Calculated properties

Q: What does DFT (r2SCAN) give for a platinum atom occupying a zirconium lattice site (PtZr) in baddeleyite (ZrO₂) (spin state with total moment 2 μB for defect charge +2 and 1 μB for defect charge +1) (remark: the same atoms are lower as another defect; one charge would lose its carrier to a band; such values missed their lab check)?
A: The energy of the effective phonon mode at charge +2, 1D configuration coordinate for the +2/+1 transition is 31 meV, the relaxation energy in charge state +1, from the equilibrium geometry of charge state +2 is 0.53 eV, the Huang–Rhys factor in charge state +1, starting from the geometry of charge state +2 is 10, the energy of the effective phonon mode at charge +1, 1D configuration coordinate for the +2/+1 transition is 38 meV and the emission linewidth at 0 K for electron capture by the +2 charge state is 0.44 eV.

Task: estimate the hybrid DFT (HSE06) result for the O-site Cl dopant in a-InGaZnO₄ (270 K/ps quench) (E_F = E_CBM, chemical potentials from ½Cl₂ and ½O₂, O site with bonds of 1.84 Å to Ga, 2.05 and 2.18 Å to Zn and 2.14 Å to In before substitution) (remark: a learned potential made the glass; not checked against measurements; one site in one model; includes a lasting rearrangement of the glass).
Answer: formation energy in charge state +1 2.17 eV

Q: What does PW6B95-D3(BJ) on a saddle from the learned potential OrbMol-v2 give for the gas-phase oxidative addition CoCl2 + Si2H6 → Co(SiH3)2Cl2 (remark: not checked against measurements; DFT didn't confirm this saddle)?
A: The transition-state electronic energy relative to the separated reactants (doublet path, step 2 of 2) is 49.6 kJ/mol.

Task: estimate the hybrid DFT (HSE06) result for In on Hf's site in HfO2 (Pca21) (charge 0, spin 1/2, about C1 symmetry, nucleus: In with 7 O at 2.07 to 2.47 Å, part of the defect, 2.47 Å from the atom with the most spin) (remark: a lower, rearranged state exists; the electron may be partly the host's own; the isotropic part lacks core polarization).
Answer: isotropic part of the ¹¹⁵In hyperfine interaction -101 MHz and anisotropic ¹¹⁵In hyperfine interaction constant b (A∥ = a + 2b) 2.46 MHz

Task: estimate the DFT (r2SCAN) result for an In atom (neighbours O at 2.07, 2.09, 2.21, 2.22, 2.26 and 2.47 Å; nearest metal Ga at 2.95 Å; 3.39 Å from the defect) at an O vacancy (charge +2; the missing O was bonded to 1 In and 2 Ga; nearest metals Ga at 1.8 Å, Ga at 2.3 Å, In at 2.5 Å, In at 3.1 Å and In at 3.4 Å) in a-InGaO (In:Ga = 1:1) (remark: not checked against measurements; a learned potential made the glass; without the cell's charged background, about 0.2 eV higher per unit of positive charge; with the core hole its sign may differ).
Answer: ΔE_B(In 1s, initial state) with respect to the pristine-film In average 0.01 eV and initial-state chemical shift of the In 1s XPS binding energy from the same atom's defect-free value -0.33 eV

Q: What does rev-vdW-DF2 give for the band of the bend of OH bonded to Si (the lower in wavenumber of 2 such; one mode per cell) at the reacting site after the step O-SiH2I* + H2O → O-SiH2(OH)* + HI (earlier: SiH2I2 binds at O-H and loses I as HI) on OH-terminated α-cristobalite SiO₂(101) with 4.9 single Si-OH groups per nm² (A_cell = 1.6 nm²) (remark: such values missed their lab check in r2SCAN+rVV10; the product may have lower forms)?
A: The ν̃_harm is 1021 cm⁻¹.

Q: What does rev-vdW-DF2 give for CH3CH2O adsorbed on Ru(0001) precovered with 1.9 chd per nm² (1.59 nm² cell, chd: 1,3-cyclohexadiene)?
A: The total net Bader charge summed over the adsorbate atoms is -0.52 e, the work function shift upon adsorption is -0.20 eV and the highest harmonic wavenumber of the adsorbate is 3001 cm⁻¹.

Q: What does HSE06 at r2SCAN's lattice give for the boron–fluorine complex (B_Ga–Fᵢ) in GaN (charge 0, C1 but nearly Cs symmetry, local vibrational mode: the 2nd highest of 7)?
A: The ν_harm is 823 cm⁻¹.

Q: What does r2SCAN+rVV10 give for a 6-atom Pd cluster on Si(111), with one CH3 on each top Si atom (lowest form found, unreacted with the surface) (remark: this method missed its lab check; may include a change of the surface itself; an atom lies within the surface; includes the cost of raising sunken adatoms to the surface; includes a change of depth between the clusters; rests on an intact structure that is metastable against reacting with the surface)?
A: The energy cost of splitting off one atom as an isolated adatom is -7.15 eV.

Q: What does HSE06 ΔSCF on r2SCAN+rVV10 geometries give for a Cl atom (bonded to B; one of 2 alike) of intact adsorbed BCl3 on bare Ge(100), with buckled dimers (p(2×2)) (coverage 0.78 per nm²) (remark: not checked against measurements; partly dissociated, with a bond stretched by over 18%; at best metastable, as a reacted form is lower)?
A: The Cl 2p3/2 XPS chemical shift referenced to the Cl atom bonded to B in the free BCl₃ molecule is -3.04 eV.

Task: estimate the DD-PBE0 on HSE06 geometries result for N on O's site next to Zn on Ga's site in beta-Ga2O3 (C2/m) (charge +2, spin 1, on the Ga site with 4 O at a mean 1.84 Å and the O site with 3 Ga at a mean 1.91 Å, about C1 symmetry, nucleus: O with 2 Ga at 1.81 to 1.89 Å and 1 Zn at 1.86 Å, 2.96 Å from the atom with the most spin) (remark: the ground state is unsure).
Answer: isotropic ¹⁷O HFCC -4.88 MHz, uniaxial hyperfine constant b of the oxygen-17 nucleus (A∥ = a + 2b) -2.23 MHz, ¹⁷O nuclear quadrupole coupling e²Qq/h 6.18 MHz and integrated spin magnetization in the atom's Voronoi volume 0.022 electrons

Task: estimate the RPBE//r2SCAN+rVV10 result for the ligand transfer F* + SiFCl3 → Cl* + SiF2Cl2, which hands Cl to a top Li atom (originally bonded to 5 F) on LiF(100) (1.18 nm² cell) (remark: not checked against measurements).
Answer: initial-state adsorption energy E_ads (negative values indicate binding) 0.26 eV, E_rxn, isolated reactants to isolated products -0.02 eV, reaction energy with products still adsorbed, relative to the separated reactants 0.20 eV and ΔE_des of the gaseous product -0.22 eV

Q: What does optB88-vdW//rev-vdW-DF2 give for the reaction Ru(Cp)* → Ru* + (Cp)* on Al-terminated RuAl(100) precovered with 7.4 Al per nm² (1.07 nm² cell) (remark: the same calculation in rev-vdW-DF2 missed its lab check on clean surfaces' barriers; DFT didn't follow the whole path)?
A: The E_a from the adsorbed reactant is 1.92 eV and the reverse E_a relative to isolated adsorbed products is 0.47 eV.

Task: estimate the r2SCAN+rVV10 result for a free-standing (010) film of 6 cation layers cut from polar orthorhombic (Pca21) HfO2 (polar axis c, 2×1 cell, bare, doped with 2 La for Hf and 1 O vacancy per 53 Å² cell, dopants in the second cation layer at the face with the higher vacuum level before doping) (remark: not checked against measurements).
Answer: mean doping-induced bond-vector change in cation layer 1 from the face with the higher pre-doping vacuum level 1.03 Å, mean doping-induced bond-vector change in cation layer 2 from the face with the higher pre-doping vacuum level 0.86 Å, mean doping-induced bond-vector change in cation layer 3 from the face with the higher pre-doping vacuum level 0.33 Å, mean doping-induced bond-vector change in cation layer 4 from the face with the higher pre-doping vacuum level 0.10 Å, mean doping-induced bond-vector change in cation layer 5 from the face with the higher pre-doping vacuum level 0.06 Å and mean doping-induced bond-vector change in cation layer 6 from the face with the higher pre-doping vacuum level 0.03 Å

Q: What does ωB97M-V//ωB97X-D3(BJ) give for the reactant complex of the gas-phase protolysis Nb((CH3)3CN)(N(CH3)2)3 + H2O2 → Nb((CH3)3CN)(N(CH3)2)2(OOH) + HN(CH3)2 (spin singlet) (remark: not checked against measurements)?
A: The enthalpy relative to the separated reactants at 298 K is -35.7 kJ/mol.

Q: What does DFT (r2SCAN) give for B on P's site in InAlP2 (P-4m2) (remark: this charge state isn't settled)?
A: The shortest B–Al bond length, q = 0 is 2.14 Å and the boron displacement from the lattice site in the 0 charge state is 0.21 Å.